- Sc5CoNi4 [P4/mmm, tetragonal]: HSE06 total magnetic moment per atom 0.27 μB/atom
- NbMoAl6(010) [C2/m, monoclinic], slab thickness = 9.7 Å: HSE06 total magnetic moment per atom 0.03 μB/atom
- MnCu3Al6 [P3m1, trigonal]: HSE06 total magnetic moment per atom 0.24 μB/atom
- Zr2TiAl [Fm-3m], (110) surface, 7.2 Å film: r2SCAN total magnetic moment per atom 0.79 μB/atom
- FeIrB, thin (100)-oriented layer, around 8 Å in thickness, indices relative to the ordered structure's axes, outermost Fe exchanged for Co: HSE06 total magnetic moment per atom 0.94 μB/atom
- MoFe4 [I4/mmm, tetragonal]: r2SCAN (remark: doubtful) total magnetic moment per atom 1.86 μB/atom
- Ir3Co5 [I-4m2]: r2SCAN total magnetic moment per atom 1.47 μB/atom
- Rh2Ni3(10-11) [R-3m, rhombohedral], slab thickness = 8.9 Å: HSE06 (remark: doubtful: the run may have ended in a false, metastable or unconverged electronic or spin state) total magnetic moment per atom 0.85 μB/atom
- CoNi2Zn(10-10) [R-3m, rhombohedral], slab thickness = 4.3 Å: HSE06 total magnetic moment per atom 0.90 μB/atom
- UPtGa [P-62m]: HSE06 total magnetic moment per atom 0.81 μB/atom [lab value: saturation moment per atom = 0.4 μB (Fe2P type, polycrystal, 4.2 K, spontaneous moment)]
- RhNi4(110) [I4/m, tetragonal], slab thickness = 11.9 Å: HSE06 (remark: doubtful: the cells may be in different spin or electronic states, so their differences needn't come from the stated change) total magnetic moment per atom 0.94 μB/atom
- ThCr2Si2-type RbCo2Se2(101), slab thickness = 11.0 Å: HSE03 total magnetic moment per atom 1.00 μB/atom